Calculated properties

Crystal; Space group; Theory; Transport spin polarization [%]; Smallest principal plasma frequency [eV]; Largest plasma energy ħω_p along any direction [eV]; ρλ [10⁻¹⁶ Ω m²]; ρλ along the best axis [10⁻¹⁶ Ω m²]; Resistivity times electron mean free path along the axis where the product is largest [10⁻¹⁶ Ω m²]
MnLiTe₂; P3m1; r²SCAN; 85; 0.88; 3.27; 30.7; 21.4; 255.7
MnCsTe₂; I4̄m2; r²SCAN; 100; 1.21; 2.24; 50.4; 38.7; 126.9